crystal  space group  system  method  result
TiTaRe2Mo2  Imm2  -  r2SCAN meta-GGA  density of states within about 0.2 eV of the Fermi level 1.039 states/eV per atom
La3Sb2Te  P-3m1  -  r2SCAN meta-GGA  density of states within about 0.2 eV of the Fermi level 0.368 states/eV per atom; shear modulus (Hill average) 31.47 GPa; Young's modulus (Hill average) 79.44 GPa; elastic constant C11 96.26 GPa; elastic constant C12 29.52 GPa; elastic constant C13 42.16 GPa
Y2Au3Si  Pmm2  (100) biaxial strain, ε = +1%  GGA-PBEsol  density of states within about 0.2 eV of the Fermi level 0.473 states/eV per atom; mean in-plane stress, positive in tension 2.451 GPa
IrCo2CuAl4  R-3m  -  OFR2  density of states within about 0.2 eV of the Fermi level 0.614 states/eV per atom